| Formula | Symmetry | Theory | Volume [Å³/atom] |
|---|---|---|---|
| SrCu | I4/mmm | PET-OMAD-S (machine-learned potential) | 31.5 |